Calculated properties

| Compound | Functional | Shortest distance to an Au atom at the most stable adsorption site [angstrom] | Perpendicular height over the clean surface's highest atom, in the most favorable site [angstrom] | Bader charge at the preferred adsorption site [e] | Adatom spin moment magnitude (Hirshfeld) at the preferred adsorption site [μ_B] |
|---|---|---|---|---|---|
| a single Cu adatom on Au(100) | r2SCAN+rVV10 | 2.50 | 1.22 | 0.32 | 0.00 |